Calculated properties

Task: estimate the hybrid DFT (HSE06) result for SrMnSnBr6 [P-31c].
Answer: calculated min. direct gap 3.53 eV and calculated E_g (with SOC) 3.32 eV